Computed values

At the DD-PBE0 on HSE06 geometries level, Hf on C's site in C in Fd-3m (charge +1, spin 1/2, about Cs symmetry, nucleus: C with 4 C at 1.51 to 1.60 Å and 1 Hf at 2.27 Å, 1.53 Å from the atom with the most spin, mean of 2 alike) shows an A_iso(¹³C) of -7.10 MHz, a ¹³C anisotropic hyperfine parameter b (A∥ = a + 2b) of 1.77 MHz and a N↑ − N↓ in the atom's Voronoi cell of 0.003 electrons.

At the PBEsol on HSE06 geometries level, Rh at an interstitial site in 4H-carborundum in P63mc (4H polytype, charge +1, spin 1, about C3v symmetry, nucleus: C with 4 Si at 1.87 to 1.99 Å and 1 Rh at 2.32 Å, 2.32 Å from the atom with the most spin, mean of 3 alike) (remark: the ground state is unsure) shows an A_iso(¹³C) of 20.8 MHz, a ¹³C anisotropic hyperfine parameter b (A∥ = a + 2b) of 4.57 MHz and a N↑ − N↓ in the atom's Voronoi cell of 0.093 electrons.